First-principles data

Within ωB97M-V//PBE0-D3(BJ), gaseous Fe(acac)2 (acac: acetylacetonato) is found to have an E(S=1) − E(S=2) of 50.8 kJ/mol.